{"formula": "ZrHf₂CN₂", "sg": "Pm, No. 6", "xc": "DFT (PBE)", "density of states within about 0.4 eV of the Fermi energy [states/eV per atom]": 0.268}
{"formula": "ordered ReS₁.₂₅Se₀.₇₅", "sg": "P3m1, No. 156", "case": "keeping the W₄S₅Se₃ lattice", "xc": "PBE+D3(BJ)", "density of states within about 0.4 eV of the Fermi energy [states/eV per atom]": 0.802, "near-EF spin polarization [%]": 7.46, "highest spin moment of any atom [Bohr magnetons]": 0.346}
{"formula": "Fe", "sg": "I4/mmm, No. 139", "expt.": "Fe (γ (fcc)): ordered moment 0.7 μB (for Fe, precipitates in fcc copper, 1.5-4.6 K, neutron diffraction)", "xc": "WC", "density of states within about 0.4 eV of the Fermi energy [states/eV per atom]": 1.236, "highest spin moment of any atom [Bohr magnetons]": 1.429}
{"formula": "ordered PbGe₂.₅Si₂.₅", "sg": "P3m1, No. 156", "case": "(0001)-plane biaxial strain: +1.6%, cell clamped out of plane", "xc": "DFT (PBEsol)", "density of states within about 0.4 eV of the Fermi energy [states/eV per atom]": 0.117, "strain energy Es [meV per atom]": 5.640, "average in-plane normal stress (+ tensile, − compressive) [GPa]": 2.296}
{"formula": "W2NbCrN4", "sg": "P3m1", "xc": "r2SCAN meta-GGA", "density of states within about 0.4 eV of the Fermi energy [states/eV per atom]": 0.467}
{"formula": "Ir3CuAl12", "sg": "Pmm2", "case": "at 2.5 GPa", "xc": "r2SCAN meta-GGA", "density of states within about 0.4 eV of the Fermi energy [states/eV per atom]": 0.220}
{"formula": "CuAl", "sg": "R3̄m, No. 166", "xc": "r2SCAN meta-GGA", "density of states within about 0.4 eV of the Fermi energy [states/eV per atom]": 0.308}
{"formula": "Mn₂Sc", "sg": "P6₃/mmc, No. 194", "xc": "DFT (PBEsol)", "density of states within about 0.4 eV of the Fermi energy [states/eV per atom]": 1.085}
{"formula": "ZnC₁₂", "sg": "P6/mmm, No. 191", "case": "keeping the LiC₁₂ lattice", "xc": "r2SCAN meta-GGA", "density of states within about 0.4 eV of the Fermi energy [states/eV per atom]": 0.153}
{"formula": "Mo2SeTe3", "sg": "P21/m", "xc": "rev-vdW-DF2", "density of states within about 0.4 eV of the Fermi energy [states/eV per atom]": 0.364}
{"formula": "PbSi₁₁", "sg": "P3m1, No. 156", "xc": "DFT-LDA", "remark": "doubtful", "density of states within about 0.4 eV of the Fermi energy [states/eV per atom]": 0.115}
{"formula": "Ni₂PtCoSi₄", "sg": "P2₁/m, No. 11", "case": "(001)-plane biaxial strain: +1.6%, cell clamped out of plane", "xc": "LDA (VWN)", "density of states within about 0.4 eV of the Fermi energy [states/eV per atom]": 0.319}
{"formula": "NaInO", "sg": "P4₂22, No. 93", "xc": "r2SCAN meta-GGA", "density of states within about 0.4 eV of the Fermi energy [states/eV per atom]": 0.260}
{"formula": "WSiC2", "sg": "P3m1", "xc": "DFT (PBEsol)", "density of states within about 0.4 eV of the Fermi energy [states/eV per atom]": 0.335}
{"formula": "Mo₃NbS₃Se₂Te₃", "sg": "Pm, No. 6", "xc": "DFT-LDA", "remark": "doubtful", "density of states within about 0.4 eV of the Fermi energy [states/eV per atom]": 0.296}
{"formula": "monoclinic CoSb2", "sg": "P21/c", "xc": "r2SCAN meta-GGA", "density of states within about 0.4 eV of the Fermi energy [states/eV per atom]": 0.229}
{"formula": "VZrSe₄", "sg": "Pc, No. 7", "xc": "DFT (PBEsol)", "density of states within about 0.4 eV of the Fermi energy [states/eV per atom]": 0.371, "near-EF spin polarization [%]": 71.45, "highest spin moment of any atom [Bohr magnetons]": 1.135}
{"formula": "V₂Ti₃Si₃", "sg": "P6₃/mcm, No. 193", "case": "(101̄0)-plane biaxial strain: -2%", "xc": "DFT (PBEsol)", "density of states within about 0.4 eV of the Fermi energy [states/eV per atom]": 0.649, "strain energy Es [meV per atom]": 12.18, "average in-plane normal stress (+ tensile, − compressive) [GPa]": -7.223}
{"formula": "MoReO₆", "sg": "P42₁2, No. 90", "xc": "rSCAN", "density of states within about 0.4 eV of the Fermi energy [states/eV per atom]": 0.163}
{"formula": "NbTiCrN₃", "sg": "P3m1, No. 156", "xc": "MS2", "density of states within about 0.4 eV of the Fermi energy [states/eV per atom]": 0.342, "near-EF spin polarization [%]": -18.39, "highest spin moment of any atom [Bohr magnetons]": 2.446}
{"formula": "VMgPCl", "sg": "P4/mmm, No. 123", "xc": "DFT (PBEsol)", "remark": "doubtful", "density of states within about 0.4 eV of the Fermi energy [states/eV per atom]": 0.709}
{"formula": "TaWMo2Se8", "sg": "Pmm2", "case": "+3% biaxial strain in the (010) plane, other dimensions held", "xc": "GFN1-xTB (tight binding)", "density of states within about 0.4 eV of the Fermi energy [states/eV per atom]": 0.311, "strain energy Es [meV per atom]": 18.17, "average in-plane normal stress (+ tensile, − compressive) [GPa]": 4.773}
{"formula": "Sn₂Cu₃Ag₃", "sg": "Pm, No. 6", "case": "+1.6% strain applied along the [001] axis", "xc": "r²SCAN+D3(BJ)", "density of states within about 0.4 eV of the Fermi energy [states/eV per atom]": 0.247, "strain energy Es [meV per atom]": 0.949, "applied uniaxial stress (σ > 0 for tension) [GPa]": 1.096}
{"formula": "Zn₂LaB", "sg": "P6₂22, No. 180", "case": "keeping the LaPt₂B lattice", "xc": "DFT (PBE)", "density of states within about 0.4 eV of the Fermi energy [states/eV per atom]": 0.615}
{"formula": "Ir₃TiO₈", "sg": "C2/m, No. 12", "case": "+3.6% strain applied along the [010] axis", "xc": "DFT (PBE)", "density of states within about 0.4 eV of the Fermi energy [states/eV per atom]": 0.435, "strain energy Es [meV per atom]": 15.62, "applied uniaxial stress (σ > 0 for tension) [GPa]": 13.06}
{"formula": "Ni₃Sb₂PBr", "sg": "C2, No. 5", "case": "+2.25% strain along the [100] axis, no transverse cell relaxation", "xc": "DFT (PBEsol)", "density of states within about 0.4 eV of the Fermi energy [states/eV per atom]": 0.522}
{"formula": "ordered Ta₀.₅Nb₀.₅C", "sg": "P3m1, No. 156", "case": "keeping the TaNbN₂ lattice", "xc": "DFT (PBE)", "density of states within about 0.4 eV of the Fermi energy [states/eV per atom]": 0.319}
{"formula": "Ti₃YLa₂O₉", "sg": "P3̄m1, No. 164", "xc": "vdW-DF", "density of states within about 0.4 eV of the Fermi energy [states/eV per atom]": 0.440}
{"formula": "MgGePb₂N₄", "sg": "Ama2, No. 40", "xc": "DFT-LDA", "density of states within about 0.4 eV of the Fermi energy [states/eV per atom]": 0.271}
{"formula": "Re₃VZrHf", "sg": "P6₃mc, No. 186", "case": "(0001)-plane biaxial strain: -1.5%", "xc": "LAK", "density of states within about 0.4 eV of the Fermi energy [states/eV per atom]": 0.628}
{"formula": "beta-Cu₂P₂O₇", "sg": "C2/m, No. 12", "xc": "DFT (PBEsol)", "density of states within about 0.4 eV of the Fermi energy [states/eV per atom]": 0.180, "near-EF spin polarization [%]": -18.00, "highest spin moment of any atom [Bohr magnetons]": 0.599}
{"formula": "T2-V₅B₂Si", "case": "+1% strain applied along the [001] axis", "xc": "DFT (PBEsol)", "density of states within about 0.4 eV of the Fermi energy [states/eV per atom]": 0.472, "strain energy Es [meV per atom]": 1.240, "applied uniaxial stress (σ > 0 for tension) [GPa]": 3.715}